Computed values

When bis(diethylamino)silane adsorbed on a full inhibitor layer of (dimethylamino)trimethylsilane (bound by SiMe3(NMe2) + H* → SiC3H9* + C2H7N; 0.7 per nm²) on methylated a-SiO2 representing SiOCH, with surface densities of 2.8 nm⁻² for Si-CH3 and 1.4 nm⁻² for OH (1.45 nm² cell) is calculated with transition-state theory on r²SCAN+rVV10 (remark: not checked against measurements; one patch of a glass that a learned potential made; the slab may have a lower form; with estimated vibrations), the Arrhenius activation energy Ea,des for desorption of the intact molecule, T = 250 °C is 0.65 eV, the log10 of the pre-exponential for desorption of the adsorbed molecule without reaction, in s⁻¹, at 250 °C is 18.9, the log10 of the rate coefficient for molecular desorption in s⁻¹ at 150 °C is 11.1 and the log10 of the rate coefficient for molecular desorption in s⁻¹ at 250 °C is 12.6. We ran transition-state theory on rev-vdW-DF2//r²SCAN+rVV10 on MoCl5 adsorbed on a full inhibitor layer of 1,2,4-triazole (bound by triazole → C2H3N3*; 2.7 per nm²), less one molecule per cell, on pristine W(110) (1.48 nm² cell) (remark: not checked against measurements; with estimated vibrations) and found that its Arrhenius activation energy Ea,des for desorption of the intact molecule, T = 400 °C is 6.12 eV, its log10 of the rate coefficient for molecular desorption in s⁻¹ at 250 °C is -40.3, its log10 of the rate coefficient for molecular desorption in s⁻¹ at 400 °C is -27.1 and its log10 of the rate coefficient for molecular desorption in s⁻¹ at 550 °C is -18.8.